Simulation summary

Compound  Symmetry  Functional  Theoretical energy band gap [eV]
Li7Ba2Au  R-3m, No. 166  r2SCAN+rVV10  0.0
K3NaF4  R-3m, No. 166  DFT-r2SCAN  6.8
Sn4Po3Te  Pm-3m, No. 221  DFT-HSE06  0.0
KAuTe  Pmma  DD-r2SCANH with spin-orbit coupling  2.6
Li8Ta2O5F4  P2/m, No. 10  DFT-HSE06  2.9
ScGeTe3  R-3, No. 148  DFT-HSE06  1.1
GeAsTe2I  P3m1, No. 156  DFT-HSE06  0.9
Na2NiSe2  Cmc21, No. 36  DD-r2SCANH with spin-orbit coupling  1.9
Ba2CdAs2  Ibam, No. 72  r2SCAN+rVV10  0.9
Be2TiO4  I-42d, No. 122  DFT-HSE06  4.5
zirconium(IV) bromide (ZrBr4)  P21/c, No. 14  DFT-HSE06  2.5
K4Ca3(CO3)5  P-62m, No. 189  GW (G0W0 from r2SCAN)  8.2